Calculated properties

Calculations on Co₂ZrGe₂(100) surface [I4/mmm] (5.7 Å thin film) with r2SCAN+rVV10 yield a density of states within about 0.2 eV of the Fermi level of 0.948 states/eV per atom.